Simulation summary

- Mo₄Te₅Se₂S, two-dimensional crystal: sX-LDA (remark: doubtful: it includes the strain energy of another functional's geometry) mixing enthalpy ΔH_mix with respect to Mo₂SeS₃ and Mo₂Te₃Se in the same 2D structure -0.920 meV/atom